CrRh8 (I4/mmm), (110) surface, 11.3 Å film by rev-vdW-DF2 (remark: doubtful: it includes the strain energy of another functional's geometry) => surface energy 2.71 J m⁻²
TiPo (P6₃/mmc), antimony on the polonium site, 1 out of 18 by SOGGA (remark: doubtful: it includes the strain energy of another functional's geometry) => substitution energy E_sub 0.19 eV
RuRh₂ (P-3m1), neutral hydrogen interstitial, 27-atom supercell by DFT-r2SCAN => maximum host-atom displacement 0.029 Å
Mn₄FePtNi₄, thin (110)-oriented layer, ~9 Å thick, indexed on the ordered crystal's axes, outermost Mn replaced by Co by DFT-HSE06 => computed bandgap energy 0.00 eV
Ta₂SnO₆(010) (C2/m), 3.8-Å-thick slab by MACE-MPA-0 (machine-learned potential) => surface energy 0.50 J m⁻²
RaPtBr₆ (R-3m) by DFT-HSE06 => density ρ 5.487 g cm⁻³, mean nearest-neighbour (NN) spacing 2.590 Å, cell parameter a 10.64 Å, c-axis lattice parameter 8.332 Å, mean nearest-neighbour (NN) separation for bromine 2.476 Å
Ag₃TaSe₂Te₂ (Cmm2), neutral tantalum self-interstitial, 32-atom supercell by DFT-HSE06 (remark: doubtful) => computed largest gap near EF 0.465 eV
KLi₂SbSe₄(100) (I-42m), 3.5-Å-thick slab by PET-OMAD-S (machine-learned potential) => surface energy 0.27 J m⁻²